Calculated properties

crystal & symmetry & functional & theoretical density [g/cm3] & decomposition energy ΔE_d (compound minus competing phases) [meV per atom] & N(E_F) [per eV per atom] \\
\hline
CuCrO₃ (copper chromium oxide) & Im3̄ & r2SCAN+U & 5.83 & 126 & 0.32 \\